Calculated properties

pristine bixbyite In2O3(111) surface, ligand transfer O* + SOBr2 → O-SOBr* + Br*, which hands Br to a top In atom (originally bonded to 5 O), 1.78 nm² cell / r2SCAN+rVV10 (remark: not checked against measurements) / adsorption energy before reaction (negative if bound) -1.15 eV / reaction energy from the separated reactants to the product -1.70 eV
reaction Co(tmeda)Cl2* → Co(tmeda)Cl* + Cl* on Co/Si-terminated CoSi(100) precovered with 10.2 H per nm², 1.56 nm² cell, tmeda: tetramethylethylenediamine / r2SCAN+rVV10//rev-vdW-DF2 (remark: the same calculation in rev-vdW-DF2 missed its lab check on clean surfaces' barriers; the energy of spin polarization is rev-vdW-DF2's; the slab's lower magnetic state isn't used; may be off by tenths of an eV, from the treatment of spin) / transition-state energy relative to the adsorbed reactant 0.20 eV
wurtzite ZnO containing 25 at.% beryllium relative to total cations, (0001) film at -2% biaxial strain, one quasi-random Zn36Be12O48 cell, uniform polarization reversal through the layered hexagonal structure / PBEsol (remark: the same calculation in r2SCAN+rVV10 missed its lab check; real films switch at far lower fields) / Ec (intrinsic, max. path slope, forward) 39.1 MV/cm / homogeneous-switching coercive field from the path's steepest slope, backward 41.3 MV/cm
the reaction Ni(tmeda)Cl2* + Al(CH3)2Cl* → Ni(tmeda)Cl* + Al(CH3)2Cl2* on Al-terminated NiAl(100), tmeda: tetramethylethylenediamine / harmonic transition-state theory on optB88-vdW//rev-vdW-DF2 (remark: the same calculation in rev-vdW-DF2 missed its lab check on barriers; the barrier may be far too high, as the path may not begin at the reactant's lowest pose) / log10 of the forward rate constant in s⁻¹ at 200 °C, per site at unit coverages -1.1 / log10 of the forward rate constant in s⁻¹ at 300 °C, per site at unit coverages 1.5 / log10 of the forward rate constant in s⁻¹ at 400 °C, per site at unit coverages 3.3 / common logarithm of the rate constant of the back reaction in s⁻¹ per site, at 300 °C and unit coverages 2.2
MoOF4(ads) → MoOF3(ads) + F(ads) on Mo(110) at a NH precoverage of 10.7 nm⁻², 1.12 nm² cell / rev-vdW-DF2 (remark: this method missed its lab check on clean surfaces' barriers; the barrier may be too high, as the path starts above the reactants' lowest state; the layer rearranges into a higher form than its reference, and a lower one may exist) / transition-state energy relative to the adsorbed reactant 0.68 eV / Ea,app (from the gas-phase reactant) -1.86 eV / coverage-induced shift of the transition-state energy from its clean-surface value, both relative to the gas phase 1.57 eV
HfZrO4 (P21), Ce on Zr's site, an ordered alloy / HSE06 (remark: less sure for a partly filled d or f shell; a charge may not be stable; the carriers may be the host's own; the host's gap may be too narrow; not checked against measurements) / (−2/−1) defect level below the bottom of the conduction band 0.11 eV
diamond cubic Si (No. 227), Pt–O defect pair (Pt_Si–O_i), net spin 1 μB at charge +1 and 0 μB at charge 0 / DD-r2SCAN / mass-weighted atomic displacement between the relaxed +1 and 0 charge states 1.63 amu^½ Å / peak atomic displacement for the +1/0 charge-state pair 0.09 Å
amorphous oxide of In and Ga in the atomic ratio 3:1, In atom (bonded to 6 O; 3.91 Å from the defect) at an O vacancy (charge 0; the missing O was bonded to 3 In and 1 Ga; nearest metals In at 1.5 Å, In at 2.4 Å, Ga at 2.5 Å, In at 2.6 Å and In at 2.8 Å) / HSE06 on r2SCAN geometries (remark: such values missed their lab check, which had only other elements; a learned potential made the glass; it may ionize in a larger cell; includes a lasting rearrangement of the glass; the sign means little, as η is near 1) / ¹¹⁵In quadrupolar coupling constant C_Q -172 MHz